Na3Rh2US6 (C2/m, #12) by HSE → calculated band gap 0.20 eV